formula & symmetry & method & total magnetic moment per atom [μ_B/atom] \\
\hline
RbSbCl6 & C2/c & r²SCAN & 0.00 \\